Within r2SCAN meta-GGA, interstitial O in a stack of amorphous Ta2O5 between TiN(001) electrodes (1.9 Å from the electrode's outer plane at interface 2, 8.6×10¹³ per cm²) (remark: one site in one model; not checked against measurements) is found to have a formation energy at the electrode's Fermi level (against O2 molecules) of -2.91 eV.
the reaction AlH₂(NH₂)(g) → AlH₂(g) + NH₂(g) was studied in PBE0-D3(BJ)//ωB97X-D3(BJ) (remark: not checked against measurements), where its bond dissociation energy at 0 K equals 4.45 eV.
Within optB88-vdW//rev-vdW-DF2, the reaction Ti(N(CH3)2)2Cp(NH)* → Ti(N(CH3)2)2CpN* + H* on N/Ti-terminated TiN(100) (remark: this method puts whole depositions too far uphill) is found to have a reaction energy (each species adsorbed separately) of 0.73 eV.
Zr(NEtMe)4 adsorbed on amorphous SiO2 with 4.1 Si-CH3 per nm² (coverage 0.69 per nm², intact) was studied in r2SCAN+rVV10 (remark: not checked against measurements; one small patch, and a learned potential made the glass), where its adsorption energy (negative if bound) equals -0.87 eV.
An O atom (neighbours Ga at 1.87 Å (which has 3 O), Zn at 1.94 Å (4 O), Zn at 1.98 Å (4 O), Zn at 2.21 Å (4 O); 3.04 Å from the defect) at an O vacancy (charge +1; the missing O was bonded to 2 Ga and 1 Zn; nearest metals Ga at 1.7 Å, Zn at 1.9 Å, Zn at 2.5 Å, Ga at 3.2 Å and Zn at 3.6 Å) in amorphous ternary oxide containing gallium and zinc in a mole ratio of 1 to 2 was studied in r2SCAN meta-GGA (remark: not checked against measurements; a learned potential made the glass; this form is never the stable one in HSE06), where its isotropic ¹⁷O hyperfine coupling equals -41.0 MHz, its principal ¹⁷O hyperfine value (smallest in size) equals -30.6 MHz, its principal ¹⁷O hyperfine value (middle in size) equals -30.8 MHz and its principal ¹⁷O hyperfine value (largest in size) equals -61.5 MHz.
Sn₆Nb₆Y (space group No. 191) (crystal structure from r2SCAN) was studied in LAK + Boltzmann transport with a constant relaxation time (remark: the same calculation in r2SCAN missed its lab check on Hall coefficients for a constant mean free path), where its ordinary weak-field Hall coefficient at 295 K (negative if electron-like) (field along a) equals 7.15 ×10⁻¹⁰ m³/C, its ordinary weak-field Hall coefficient at 295 K (negative if electron-like) (field along c) equals 15.1 ×10⁻¹⁰ m³/C and its ordinary weak-field Hall coefficient at 295 K (negative if electron-like) (averaged over directions) equals 9.80 ×10⁻¹⁰ m³/C.
A Si atom (bonded to 1 H at 1.49 Å, 1 O at 1.64 Å and 2 Si at 2.32 to 2.47 Å; bonded to the added H; 1.5 Å into the Si from the interface) at interstitial H (charge 0; spin moment 1 μB; 1.9 Å into the Si from the interface) in a stack of model structure 2 for the SiO₂-on-Si(001) system was studied in PBEsol ΔSCF on HSE06 geometries (remark: atoms' shifts narrowly missed their lab check; one small model of the interface; the frozen core made Si's shifts 12% too large in test molecules), where its initial-state part of the Si 2p shift (relative to the same atom without the defect) equals -0.38 eV and its final-state (screening) part of the Si 2p shift (relative to the same atom without the defect) equals 0.16 eV.
An Irᵢ center in β-silicon nitride (spin magnetic moments of 2 and 1 μB in charge states +1 and 0, respectively) was studied in DD-r2SCAN (remark: such values missed their lab check), where its vertical emission energy if radiative (electron capture at charge +1) equals 1.99 eV, its vertical photoionization energy (electron release from charge 0) equals 4.78 eV, its vertical emission energy if radiative (hole capture at charge 0) equals 2.17 eV and its vertical photoionization energy (hole release from charge +1) equals 4.96 eV.
An O atom (bonded to 2 In and 1 Ga; 2.49 Å from the defect) at an O vacancy holding two H (charge +2; as one H on metal and a hydroxyl; the missing O was bonded to 3 In and 1 Zn; nearest metals In at 2.1 Å, In at 2.1 Å, In at 2.6 Å, Zn at 2.7 Å and Ga at 3.2 Å) in InGaZnO₄ (amorphous, quench rate = 3 K/ps) was studied in r2SCAN meta-GGA (remark: not checked against measurements; a learned potential made the glass; without the cell's charged background, about 0.2 eV higher per unit of positive charge; with the core hole its sign may differ), where its initial-state O 1s binding-energy shift (relative to its element's mean in the defect-free film) equals -0.07 eV and its initial-state O 1s binding-energy shift (relative to the same atom without the defect) equals 0.54 eV.
Within ωB97M-V/SMD//B3LYP-D4, the conversion of H₂O and GeF₂(GeH₃)₂ to GeH₄ and GeF₂(OH)(GeH₃) in an aqueous medium (un-ionized molecules at 1 M in pure water, without explicit solvation) (remark: checked against only a few measurements) is found to have a Gibbs energy of reaction at 25 °C of -24.4 kJ/mol and an electronic energy of reaction of -4.3 kJ/mol.
Within r2SCAN meta-GGA, hexagonal Al₀.₆₇Sc₀.₃₃N (layered, basal planes fixed flat) with 6.25% Mg cation-site occupancy and a compensating N-site vacancy fraction of 2.08% (stress-free, Al₂₉Sc₁₆Mg₃N₄₇ SQS supercell, one configuration) (remark: not checked against measurements) is found to have an energy relative to the wurtzite phase of 71.2 meV per formula unit.
Vacancy-assisted Mg migration in ruthenium aluminide (RuAl) (space group No. 221) (occupying the Al lattice site, associated with a missing Al atom) was studied in PBEsol on r2SCAN geometries (remark: not checked against measurements; a structure wasn't relaxed in its final electronic state; an upper bound; activation energies built on it missed their lab check), where its migration barrier (in all three dimensions) equals 3.43 eV and its top of the highest hop in which the guest moves (above the lowest guest-vacancy pair) equals 3.23 eV.